DFT results

compound & space group & theory & formation energy from the elements [eV/atom] \\
\hline
Mn₂NbAl & #225 & r²SCAN & -0.2 \\
Sc2Pd5Bi3 & R-3m & r2SCAN+rVV10 & -0.6 \\
Ag₂AlBO₄ & #14 & r²SCAN & -1.9 \\
Li₃NbO₃ & #12 & r²SCAN & -2.1 \\